Ti-Al compound TiAl in P-6m2, (11-20) slab, 7.1 Å thick layer | GGA-PBEsol | density of states within about 0.2 eV of the Fermi level: 0.910 states/eV per atom
K2Sb2HfS6 in P-3 | HSE06 | calculated widest gap near the Fermi level: 2.693 eV | calculated gap between filled and empty levels: 2.693 eV
gallium indium nitride (GaInN$_2$) in R-3m | GGA-PBEsol | volume: 11 Å³ per atom
As$_2$In$_4$PSb in Pmm2, neutral Sb-on-P antisite, vs. pure elements, 32 atoms/cell | SevenNet-0 (machine-learned potential) | formation energy: 0.3 eV
bcc V (1 1 0) surface, 8.5 Å thick layer | GGA-PBEsol | density of states within about 0.2 eV of the Fermi level: 1.623 states/eV per atom
GaAlSiO5 in Pc | r²SCAN | hole mass (harmonic mean over directions): 2.440 m_e
magnesium zinc oxide (Mg$_4$ZnO$_5$) in R-3m, neutral vacant Zn site, simulation box of 40 atoms | mBJ | net spin moment of the cell: 2 μB | largest spin moment on one atom: 0.268 μB
Ca-Bi compound CaBi$_2$ in Cmcm, (0 0 1) slab, 4.5 Å thick layer | r2SCAN+rVV10 (remark: doubtful) | density of states within about 0.2 eV of the Fermi level: 0.850 states/eV per atom
magnesium oxide (MgO), (001)-oriented film, ≈8 Å thick, Mg → Cd substitution at the outermost Mg sites | PBE+D3 | electron affinity: 2.5 eV
vanadium manganese boride (VMnB$_2$) in Amm2, (0 1 0) slab, 6.0 Å thick layer | GGA-PBEsol | work function: 4.6 eV
manganese iron oxide (MnFeO$_2$) in I4$_1$/amd, (0 0 1) slab, 8.9 Å thick layer | GGA-PBE | work function: 3.3 eV
AlAs$_2$In$_4$P$_2$Sb in C2 | GGA-PBEsol | volume: 27 Å³ per atom
hafnium zirconium niobium nitride (HfZrNbN$_3$) in I4mm, (1 1 0) slab, 8.9 Å thick layer | GGA-PBEsol | mean distance to the nearest neighbour: 2.172 Å | distance between the film's outermost nuclei: 7.131 Å | shortest distance between two atoms: 2.116 Å
AlAsBSb (11-20) surface in R3m, 5.8 Å thick layer | MACE-MPA-0 (machine-learned potential) | surface energy: 0.5 J/m²
indium gallium aluminum phosphide (InGaAlP$_3$) in Cm, (0 1 0) slab, 5.9 Å thick layer | r²SCAN | ionization energy: 5.7 eV
AlAsGaN in P3m1 | GGA-PBEsol | volume: 16 Å³ per atom